Calculations on Na2AlBO4 (I-4, #82) with SevenNet-l3i5 (machine-learned potential) yield a lowest zone-centre optic mode frequency (negative when imaginary) of 125.7 cm-1.

Calculations on PbTe (P6_3/mmc, #194) with MACE-MPA-0 (machine-learned potential) yield a lowest zone-centre optic mode frequency (negative when imaginary) of 21.95 cm-1.

Calculations on Hg3ZnSe2Te2 (R3m, #160) with PET-OMat-S (machine-learned potential) yield a lowest zone-centre optic mode frequency (negative when imaginary) of 18.76 cm-1.

Calculations on CsMg2Zn2Bi3 (R-3m, #166) with PET-MAD-S 1.6 (machine-learned potential) yield a lowest zone-centre optic mode frequency (negative when imaginary) of 30.29 cm-1.

With PET-OMAD-S (machine-learned potential), we obtain for AuCu2Al (F-43m, #216) a lowest zone-centre optic mode frequency (negative when imaginary) of 115.0 cm-1.

With GGA-PBEsol, we obtain for Ag2MgZrSeS3 (Pm, #6) a lowest zone-centre optic mode frequency (negative when imaginary) of 27.23 cm-1.

With PET-MAD-S 1.6+D3(BJ) (machine-learned potential), we obtain for Cu2TeI6 (R-3, #148) a lowest zone-centre optic mode frequency (negative when imaginary) of 34.05 cm-1.

With EAM (force field), we obtain for PtCo4Al5 (P4/m, #83) (remark: doubtful: it relaxed to a cell whose proportions differ from the given one's by over 8%) a lowest zone-centre optic mode frequency (negative when imaginary) of -48.55 cm-1.

Calculations on Ga5Sn2 (C2/m, #12) with PET-OMAD-S (machine-learned potential) yield a lowest zone-centre optic mode frequency (negative when imaginary) of 31.86 cm-1.

Calculations on CaGdSeS (P4mm, #99) with SevenNet-0 (machine-learned potential) (remark: not the ground state) yield a lowest zone-centre optic mode frequency (negative when imaginary) of 36.12 cm-1.

Calculations on CrV3 (P4/nmm, #129) with GGA-PBEsol yield a lowest zone-centre optic mode frequency (negative when imaginary) of 61.23 cm-1.

With MACE-MPA-0 (machine-learned potential), we obtain for AlSc2InN4 (P2/m, #10) a lowest zone-centre optic mode frequency (negative when imaginary) of 122.4 cm-1.

Calculations on Y4Sb3Bi (Cmmm, #65) with PET-OMat-S (machine-learned potential) yield a lowest zone-centre optic mode frequency (negative when imaginary) of 57.75 cm-1.

Calculations on CsGeO6I (P312, #149) with AM05 yield a lowest zone-centre optic mode frequency (negative when imaginary) of 54.40 cm-1.

Calculations on Rb2I3BrF2 (I4mm) with PET-MAD-S 1.6 (machine-learned potential) yield a lowest zone-centre optic mode frequency (negative when imaginary) of 38.55 cm-1.

Calculations on ReW3Se7Te (P3m1, #156) with HSE06+D3(BJ) yield a lowest zone-centre optic mode frequency (negative when imaginary) of 21.04 cm-1.

With rVV10, we obtain for phenanthrene (C14H10) a lowest zone-centre optic mode frequency (negative when imaginary) of 36.27 cm-1.

Calculations on Ta4W2Mo3 (P-3m1, #164) with EAM (force field) yield a lowest zone-centre optic mode frequency (negative when imaginary) of 85.40 cm-1.

Calculations on AgGaCl4 (P-1, #2) with SevenNet-0+D3(BJ) (machine-learned potential) yield a lowest zone-centre optic mode frequency (negative when imaginary) of 25.91 cm-1.

With AM05, we obtain for NbCu2Al (P4/mmm, #123) a lowest zone-centre optic mode frequency (negative when imaginary) of 152.3 cm-1.

With GAM, we obtain for MoNi3 (Pm-3n, #223) a lowest zone-centre optic mode frequency (negative when imaginary) of 121.1 cm-1.

With GGA-PBEsol, we obtain for MgLuCu2 (Fm-3m) a lowest zone-centre optic mode frequency (negative when imaginary) of 94.94 cm-1.

With PET-OMAD-S (machine-learned potential), we obtain for PbSn2MgS4 (P2/m) a lowest zone-centre optic mode frequency (negative when imaginary) of 35.54 cm-1.

Calculations on Cu2UF6 (P321, #150) with SevenNet-0 (machine-learned potential) yield a lowest zone-centre optic mode frequency (negative when imaginary) of 33.42 cm-1.

With r²SCAN, we obtain for ScAlN2 (R-3m, #166) a lowest zone-centre optic mode frequency (negative when imaginary) of 222.3 cm-1.

Calculations on IrAl2BiO8 (Cmmm, #65) with SevenNet-l3i5 (machine-learned potential) yield a lowest zone-centre optic mode frequency (negative when imaginary) of 94.97 cm-1.

Calculations on C4H2N2O4 (P2_1/c, #14) (at 3 GPa) with rVV10 yield a lowest zone-centre optic mode frequency (negative when imaginary) of 101.1 cm-1.

Calculations on Sr2AgAl (P2_1/m, #11) with GGA-PBEsol yield a lowest zone-centre optic mode frequency (negative when imaginary) of 56.05 cm-1.

Calculations on MgNi2Al (P6_3/mmc, #194) with LDA yield a lowest zone-centre optic mode frequency (negative when imaginary) of 113.3 cm-1.

With SevenNet-0 (machine-learned potential), we obtain for TaCo4Ti5 (P4/mmm, #123) (remark: doubtful: it relaxed to a cell whose proportions differ from the given one's by over 8%) a lowest zone-centre optic mode frequency (negative when imaginary) of 45.93 cm-1.

With r2SCAN+D3(BJ), we obtain for C6H3I3 (P2_12_12_1, #19) a lowest zone-centre optic mode frequency (negative when imaginary) of 17.61 cm-1.

Calculations on ZrRhPdAg (Pmmm, #47) with GGA-PBEsol yield a lowest zone-centre optic mode frequency (negative when imaginary) of 131.2 cm-1.